KAgPuBr$_{5}$ (space group C2/c); r²SCAN+U; energy above hull 40 meV/atom; density 4.49 g/cm³
FeS$_{2}$ (space group C2/m); r²SCAN; energy above hull 95 meV/atom; cohesive energy 3.95 eV/atom; density 4.77 g/cm³ [lab value: FeS2 (Pa-3): cohesive energy = 1152.1 kJ/mol, or 3.9802 eV per atom (standard enthalpy of atomisation at 298 K); FeS2 (pyrite, Pa-3): density = 4.9 g/cm³ (mean specific gravity of gem material)]